DFT (PBEsol) gives Ca₂VIr₃(101̄0) surface (P6₃/mmc, no. 194) (9.5 Å film) a surface formation energy of 1.7 J/m^2.